Vanadium on the copper sublattice at the γus configuration for (110) slip by 1/2[1-10] in Cu in Fm-3m was studied in r²SCAN, where its local magnetic moment on V in the site adjacent to the fault plane equals 2.12 Bohr magnetons and its local magnetic moment on V in the bulk-like region away from the fault equals 2.00 Bohr magnetons.